Computed values

InGa2Al2P5 [Pm] / TPSS (remark: doubtful: it includes the strain energy of another functional's geometry) / ΔE_mix vs. Cm Ga3Al2P5 and Cm In3Al2P5 7.975 meV/atom